Calculated properties

r2SCAN+rVV10 gives YScSb2 (R-3m) an imaginary part of the interband dielectric function at 3 eV of 13 and an imaginary part of the interband dielectric function at 5 eV of 8.6.
r2SCAN+U predicts that NiAu2F8 (P21/c) has a shear modulus G of 17.6 GPa, a Young's modulus E of 43.4 GPa, a Poisson's ratio σ of 0.23, a mass density of 6.62 g/cc, a bulk modulus B of 25.6 GPa and an elastic anisotropy (universal index) of 1.5.
DFT (r2SCAN) predicts that Y4Se3S (Pm-3m) has a mean Bader atomic volume of yttrium of 16.0 Å^3, a mean Bader atomic volume of selenium of 30.9 Å^3 and a mean Bader atomic volume of sulfur of 28.9 Å^3.
DFT (r2SCAN) gives CuScSeS (C2/m) a m_h* (∥ b) of 0.24 mₑ, a hole effective mass along a direction 19° from [10−1] of 0.60 mₑ and a hole effective mass along a direction 24° from [101] of 1.3 mₑ.
r2SCAN shifted to the HSE06 gap predicts that Mg2RuO4 (P4122) has a long-wavelength index of refraction of 2.76, an electronic contribution to the dielectric constant of 7.61, a n(589 nm) of 1.60, a static electronic birefringence of 0.354, a double refraction for 589 nm light of 0.658 and an energy at which direct absorption first reaches 1 per micrometre of 1.14 eV.
DFT (r2SCAN) predicts that BaIr2Ga2 (Fddd) has an imaginary part of the interband dielectric function at 3 eV of 11 and an imaginary part of the interband dielectric function at 5 eV of 5.0.
r2SCAN+U gives Na2CuMnO4 (P2/m) an electron effective mass along b of 1.2 mₑ, a conduction-band effective mass at 2° from [101] of 3.4 mₑ and a conduction-band effective mass at 3° from [10−1] of 43 mₑ.
hybrid DFT (HSE06) gives CrF3 (Fd-3m) a calculated lowest direct bandgap of 5.23 eV.
DFT (r2SCAN) predicts that Rh6ZnGa5 (Cmmm) has a Rh 4d partial density of states at the Fermi level per eV per Rh atom of 0.21, a Zn 3d partial density of states at the Fermi level per eV per Zn atom of 0.006, a Ga 4s partial density of states at the Fermi level per eV per Ga atom of 0.013 and a Ga 4p partial density of states at the Fermi level per eV per Ga atom of 0.090.
r2SCAN shifted to the HSE06 gap gives AgCNH2S2 (I-42d) a real part of the refractive index at 589 nm with the electric field perpendicular to c of 2.40 and a refractive index for 589 nm light polarised parallel to the c-axis of 2.27.
DFT (r2SCAN) gives V3Ru3Si2 (R3m) an atomic volume of 12.8 Å3/atom.
DFT (r2SCAN) gives NbPd14Sb (P4/mmm) a mean Bader atomic volume of niobium of 12.6 Å^3, a mean Bader atomic volume of palladium of 15.5 Å^3 and a mean Bader atomic volume of antimony of 16.0 Å^3.
DFT (r2SCAN) predicts that VW2Mo2 (R-3m) has a DOS(E_F) of 0.44 per eV per atom.
DFT (r2SCAN) gives GaTi2V2Se8 (Imm2) an atomic volume of 21.8 Å3/atom.
DFT (r2SCAN) gives Cu3Ag (P4/mmm) a shortest Cu–Cu distance of 2.48 Å and a closest Cu–Ag contact distance of 2.72 Å.
DFT (r2SCAN) gives the 99Ru Mössbauer parameters of Th7Ru3 (P63mc) a Ru Mössbauer shift δ (w.r.t. Ru metal) of 0.21 mm/s, a quadrupole coupling eQV_zz at the Ru site of 0.76 mm/s, an EFG V_zz (Ru) of 9.79 ×10²¹ V/m² and a η of the EFG at Ru of 0.95.
r2SCAN+rVV10 gives PbAcInCl6 (P42nm) a 6d orbital population per Ac atom (occupied states) of 1.5, a 5f orbital population per Ac atom (occupied states) of 0.4, a band center ε_5f − E_VBM of occupied Ac states of -2.52 eV, a 3p orbital population per Cl atom (occupied states) of 5.4 and a band center ε_3p − E_VBM of occupied Cl states of -2.69 eV.
DFT (r2SCAN) predicts that Ti3Pt4Zn2 (C2/m) has a R(450 nm) of 45 %, a R(550 nm) of 48 %, a R(633 nm) of 53 % and a R(650 nm) of 54 %.
DFT (r2SCAN) gives ScHfPtCu (F-43m) a mean atoms-in-molecules (AIM) charge on Sc of 1.62 e, a mean atoms-in-molecules (AIM) charge on Hf of 1.63 e, a mean atoms-in-molecules (AIM) charge on Pt of -2.33 e and a mean atoms-in-molecules (AIM) charge on Cu of -0.92 e.
r2SCAN+rVV10 predicts that Mn4In4Se5S5 (Cm) has a closest In–S contact distance of 2.39 Å, a closest In–Se contact distance of 2.49 Å and a closest Mn–S contact distance of 2.56 Å.
r2SCAN+rVV10 gives KIn4I5 (I4/m) a ΔH_f of -0.70 eV atom⁻¹.
DFT (r2SCAN) predicts that the 57Fe Mössbauer spectrum of LiMg4Fe2H13 (P63/mmc) has a δ(Fe) relative to α-Fe of -0.07 mm/s, an electric quadrupole splitting at the iron nucleus of 0.04 mm/s, an EFG V_zz (Fe) of 0.25 ×10²¹ V/m² and a η of the EFG at Fe of 0.00.
r2SCAN+rVV10 predicts that La7BCl12 (R-3) has a local magnetic moment on B of -0.08 μ_B.
r2SCAN+rVV10 shifted to the HSE06 gap gives NaTlPb2Br6 (R3) an energy at which direct absorption first reaches 1 per micrometre of 3.46 eV, a calculated optical absorption onset relative to E_g of 0.06 eV, an energy at which direct absorption first reaches 10 per micrometre of 3.88 eV, a linear absorption coefficient (direct transitions, 589 nm) of 0.00 per μm and an ideal PCE at 0.5 μm absorber thickness (direct transitions only) of 1.4 %.